Simulation summary

| compound | space group | measured | functional | remark | formation enthalpy [eV per atom] |
|---|---|---|---|---|---|
| cadmium telluride | R3m | CdTe (F-43m): formation enthalpy -103 kJ/mol, or -0.533 eV/atom (298 K) | PBEsol | - | -0.38 |
| VTaNbC3 | Imm2 | - | HSE06 | doubtful: it includes the strain energy of another functional's geometry | -0.61 |
| BNbO4 | F-43m | - | r2SCAN+D3(BJ)-ATM | - | -2.62 |
| W3Ge4Si2 | C222 | - | PET-MAD-S 1.6 (machine-learned potential) | - | 0.06 |
| La2ZnSi | Fm-3m | - | r2SCAN+D3(BJ) | - | -0.50 |
| Zn2Ge2P3As | C2 | - | PBEsol | - | -0.19 |
| Li2LaScTe4 | P2/m | - | r2SCAN+rVV10 | doubtful: it includes the strain energy of another functional's geometry | -1.47 |
| TiRh | P2/m | TiRh (phase not stated): formation enthalpy -143 kJ/mol (calorimetry at 1400 K, high-temperature mixing calorimetry) | optB88-vdW | doubtful: it includes the strain energy of another functional's geometry | -0.77 |
| Hf3Co2Cu | P4/mmm | - | SevenNet-l3i5 (machine-learned potential) | - | -0.33 |
| MgCaTe2 | P4/mmm | - | PBEsol | - | -1.20 |
| Na2HgSiS4 | I-42m | - | LDA | - | -0.85 |
| BaSrB2Se5 | P1 | - | r2SCAN | - | -1.11 |
| SbInSe2Te | Cm | - | r2SCAN+D3(BJ) | - | -0.41 |
| Ca4N2HI | R-3m | - | optB88-vdW | - | -1.26 |
| BeZn2Se3 | Imm2 | - | AM05 | doubtful: it includes the strain energy of another functional's geometry | -0.69 |
| VHfCN | P4/nmm | - | vdW-DF-C09 | doubtful: it includes the strain energy of another functional's geometry | -1.35 |
| VH4O2Cl2 | C2/m | - | PBEsol | not the ground state | -1.13 |
| Na2TlInF6 | R3 | - | LDA | doubtful: it includes the strain energy of another functional's geometry | -2.62 |
| MgZnSeS | I41md | - | LDA | doubtful: it includes the strain energy of another functional's geometry | -0.94 |
| HfTiTaPd | P4mm | - | r2SCAN | - | -0.32 |
| Mg4PdAl | I422 | - | LDA | - | -0.30 |
| CdZn7S4Se4 | P3m1 | - | PET-OMat-S (machine-learned potential) | - | -0.72 |
| Mo4S7Se | Cm | - | optPBE-vdW | - | -0.97 |
| V5Ir | Cmmm | - | r2SCAN+SOC | - | -0.36 |
| Au2Ag2In | C2/m | - | r2SCAN+SOC | - | -0.13 |
| TiZn2Ge | P4/mmm | - | PBEsol | - | -0.34 |
| CSi2 | I41/amd | - | SCAN | - | 0.18 |
| Ba2InO3Cl | P4/nmm | - | r2SCAN | - | -2.59 |
| YPt2Cu | P4/mmm | - | PBEsol | - | -0.79 |
| CsK2YNb2O8 | P-3m1 | - | r2SCAN+D3(BJ) | - | -2.87 |
| Ca2Cu2AsSb | P-6m2 | - | r2SCAN+SOC | - | -0.84 |
| La2AsS | P4/mmm | - | SevenNet-0 (machine-learned potential) | - | -1.90 |